First-principles data

1. rhombohedral CuSiAsS (R3m): r2SCAN mean electron mass 0.25 electron masses
2. cubic NbPtGa (F-43m): PBEsol mean electron mass 0.11 electron masses
3. rhombohedral zinc silicon nitride (ZnSiN2) (R-3m): TASK mean electron mass 0.44 electron masses
4. monoclinic Cs2CaCd2S4 (C2/m): r²SCAN+SOC mean electron mass 0.31 electron masses
5. trigonal CsCdTlCl6 (P312): r2SCAN mean electron mass 1.22 electron masses
6. rhombohedral Cu2YBiO6 (R3): r2SCAN (remark: doubtful) mean electron mass 1.07 electron masses
7. rhombohedral CsAlSbH (R3m): PBEsol (remark: doubtful: two programs disagree under PBEsol) mean electron mass 0.30 electron masses
8. tetragonal InGa2AsP2 (I-4m2): PBEsol mean electron mass 0.06 electron masses
9. cubic Ra2YPO6 (Fm-3m): PBEsol (remark: doubtful) mean electron mass 1.24 electron masses
10. trigonal Pb2Sn2ZnTe5 (P3m1): r2SCAN (remark: doubtful) mean electron mass 0.19 electron masses
11. hexagonal Cu2GaAlO4 (P-6m2): PBEsol mean electron mass 0.65 electron masses
12. NaZrO3 (C2/m): HSE06 (remark: doubtful) mean electron mass 1.20 electron masses